Simulation summary

crystal; system; theory; remark; result
substitutional Nb at the Al site in an amorphous Al2O3 stack between Mo(110) electrodes with 6.2 extra O/nm²; interface 1, 2.1 Å from the electrode's outer plane, site bound to 5 O, 8.9×10¹³ /cm²; DFT-PBEsol; one site in one model; "change in the electrode's Bader electron count caused by the defect 0.26; QTAIM atomic charge of Nb 1.95 e"
substitutional N on the O site in a Mo(110)/monoclinic HfO2(010)/Mo(110) stack with 5.6 excess O atoms per nm²; in m-HfO2, 4.5 Å from the outermost atomic plane of the electrode at interface 1, coordinated by 3 Hf, 9.4×10¹³ cm⁻²; DFT-HSE06; one site in one model; "change in the electrode's Bader electron count caused by the defect -0.39; shortest interatomic distance from the N atom to a bonded neighbor, Hf 2.03 Å; QTAIM atomic charge of N -1.72 e"